First-principles data

Within MACE-MPA-0 (machine-learned potential), monoclinic SiGe5O12 in #8 is found to have a cell volume per atom of 15 Å3/atom.

hexagonal SrHg3 in #194 was studied in LDA, where its density of electronic states g(E) within roughly 0.4 eV on either side of the Fermi level equals 0.439 states/eV per atom.

A neutral Ru vacancy (site 4 of 4) in TaRu2RhAl2 in P4mm (48-atom cell, from the pure elements) was studied in r2SCAN (remark: doubtful), where its ΔEf equals 1.6 eV.

Within HSE06, monoclinic Cd2HgZn3Te6 in #6 is found to have a calculated maximum gap around the Fermi energy of 1.362 eV and a calculated energy gap between occupied and unoccupied states of 1.362 eV.

Within HSE06, a (11-20) slab of hexagonal NaSe in #194 (4.7 Å film) is found to have a calculated direct band gap of 2.189 eV.

Within HSE06, a (100) slab of monoclinic Ru4NiSi5 in #12 (5.9 Å film) is found to have a density of electronic states g(E) within roughly 0.2 eV on either side of the Fermi level of 0.414 states/eV per atom.

Within PBEsol, a neutral Sb vacancy in tetragonal RaCdSbF in #129 (32-atom cell, from the pure elements) (remark: doubtful) is found to have a ΔEf of 1.4 eV.

Within OFR2, monoclinic TiWNi2Si2 in #11 is found to have a density of electronic states g(E) within roughly 0.4 eV on either side of the Fermi level of 0.617 states/eV per atom.

A (10-10)-oriented film of LaRhGa (about 12 Å thick (on the ordered crystal's own axes), with Y for the outermost La) was studied in r2SCAN, where its electron work function equals 3.1 eV.

The (0001) surface of MgNi2Cu3 in R-3m (6.3 Å film) was studied in MACE-MPA-0 (machine-learned potential), where its surface formation energy equals 1.0 J m-2.

A neutral Sb vacancy in tetragonal InSbTe2 in #123 (32-atom cell, from the pure elements) was studied in HSE06 (remark: doubtful: it includes the strain energy of another functional's geometry), where its ΔEf equals -0.4 eV.

A Ba dopant on an Y site in monoclinic YWO4 in #15 (1 in 4) was studied in PBEsol (remark: doubtful: this method may have relaxed the cell to another structure than the given one), where its density of electronic states g(E) within roughly 0.4 eV on either side of the Fermi level equals 0.430 states/eV per atom.

triclinic Mn3Fe6Co2Ni4 in #2 was studied in PET-OMat-S (machine-learned potential), where its cell volume per atom equals 11 Å3/atom.

tetragonal LaZr2Ga2 in #139 was studied in AM05, where its density of electronic states g(E) within roughly 0.2 eV on either side of the Fermi level equals 1.213 states/eV per atom.

Within PBEsol, CsCl-type TiRu is found to have a density of electronic states g(E) within roughly 0.4 eV on either side of the Fermi level of 0.291 states/eV per atom.

The (010) surface of ZnVO3 in Cmcm (10.2 Å film) was studied in PBEsol, where its E_vac − E_CBM equals 4.7 eV.

orthorhombic K2InCl3 in #71 was studied in N12-SX, where its cell volume per atom equals 32 Å3/atom.

Neutral Ga on the Pt site in tetragonal BaPtGa3 in #107 (25-atom cell) was studied in HSE06, where its density of electronic states g(E) within roughly 0.4 eV on either side of the Fermi level equals 0.391 states/eV per atom.

Within SevenNet-l3i5 (machine-learned potential), a Pb dopant on a Sn site in orthorhombic Ca5Sn2Sb in #69 (1 in 8) is found to have a ΔE_sub of 0.4 eV.

A Mg dopant on an Ag site in rhombohedral AgInSe2 in #166 (1 in 7) was studied in PBEsol, where its ΔE_sub equals -2.3 eV.

Cs2CdPb in Cmcm was studied in r2SCAN, where its formation energy per atom equals -0.3 eV per atom.

trigonal Rb2NaRhBr6 in #164 was studied in r2SCAN, where its hole eff. mass (directional harmonic avg.) equals 3.347 m0.

A (001) slab of monoclinic LuNbO4 in #12 (20.2 Å film) was studied in vdW-DF-cx, where its ionization potential equals 7.0 eV.

Within PET-OMat-S (machine-learned potential), Y4CoIrPd in P2/m is found to have a polycrystalline shear modulus in the Voigt-Reuss-Hill approximation of 28.79 GPa, a polycrystalline Young's modulus (Hill) of 77.25 GPa, a maximum zone-centre phonon frequency ω_max of the modelled cell of 200.6 cm-1, an enthalpy of mixing ΔH_mix from the R-3m end members Y4Ir2Pd and Y4Co2Pd of 1.154 meV/atom, a Voigt-Reuss-Hill Poisson ratio ν_VRH of 0.342 and a longitudinal sound velocity vl (polycrystalline) of 3.997 km s⁻¹.

cubic Ti3Mo in #225 was studied in EAM (force field), where its bulk modulus K equals 133 GPa.

Within BEEF-vdW, a neutral Al vacancy (site 1 of 3) in tetragonal CoPtNi3Al3 in #99 (32-atom cell) is found to have a density of electronic states g(E) within roughly 0.4 eV on either side of the Fermi level of 0.700 states/eV per atom.

monoclinic Pd3Zn2O8 in #12 was studied in r2SCAN, where its hole eff. mass (directional harmonic avg.) equals 2.707 m0.

Within r2SCAN, a Fe dopant on a Ni site in tetragonal NiIn2Te4 in #82 (1 in 5) (remark: doubtful: the cells may be in different spin or electronic states, so their differences needn't come from the stated change) is found to have a ΔE_sub of -1.5 eV.

A (010) slab of orthorhombic V5Ge in #65 (6.1 Å film) was studied in HSEsol+SOC (remark: doubtful: it includes the strain energy of another functional's geometry), where its surface formation energy equals 3.6 J m-2.

Within revM06, triclinic CuAg3Zn2Sn2S8 in #1 is found to have a calculated bandgap of 2.6 eV.

In substituting for Mn in MnCo2Ge in Fm-3m (1 in 8) was studied in BEEF-vdW (remark: doubtful: it includes the strain energy of another functional's geometry), where its ΔE_sub equals 2.0 eV.

Within optB86b-vdW, Ti substituting for Ta in Ta2Ir2Au in P4/mbm (25% Ti) is found to have a density of electronic states g(E) within roughly 0.4 eV on either side of the Fermi level of 0.610 states/eV per atom.